tetragonal ordered Zr₀.₅Ti₀.₅S₂ (space group P4/nbm)
functional: GGA-PBE
crystal density: 3.732 g/cm3
average nearest-neighbor distance: 2.397 Å
a-axis lattice constant: 6.297 Å
c lattice constant: 6.000 Å
average distance from the S site to its first coordination shell: 2.339 Å

hexagonal Co₅Cu intermetallic (space group P6̄2m), +3.6% strain along the [11̄00] axis, no transverse cell relaxation
functional: WC
DOS near EF (about ±0.2 eV): 0.777 states/eV per atom
degree of spin polarisation around EF: -59.30 %
maximum atom-resolved spin moment: 1.673 μB

rocksalt CsCl
functional: PBE+D3(BJ)
ε(0): 6
measured: CsCl (Pm-3m): static permittivity 7.2 (infrared reflectivity oscillator fit)

tetragonal cadmium chloride (CdCl₂) (space group P4₂/mnm)
functional: r²SCAN
crystal density: 3.984 g/cm3
average nearest-neighbor distance: 2.622 Å
a-axis lattice constant: 6.229 Å
c lattice constant: 3.938 Å
min. NN distance for Cd: 2.622 Å
measured: CdCl2 (hexagonal, R-3m): density 4.05 g/cm³

monoclinic Fe₂PtPdNi₈ intermetallic (space group P2/m)
functional: PET-OMat-S (machine-learned potential)
Hill shear modulus: 82.32 GPa
modulus of elasticity (Hill average): 212.8 GPa
polycrystalline Poisson's ratio ν (Hill average): 0.293
isotropic aggregate VP: 5.210 km/s
isotropic aggregate VS: 2.821 km/s
θD^el: 411.6 K

hexagonal SnZrS₂Te₂ (space group P6̄m2)
functional: optB88-vdW
E_f: -0.5 eV per atom

orthorhombic potassium cobalt fluoride (K₂CoF₄) (space group Fmmm)
functional: PBEsol+U
maximum atom-resolved spin moment: 2.734 μB

rhombohedral gallium sulfide (GaS) (space group R3̄m)
functional: r²SCAN
remark: doubtful: it includes the strain energy of another functional's geometry
E_f: -0.8 eV per atom
measured: GaS (P63/mmc): formation enthalpy -209.2 kJ/mol (298 K)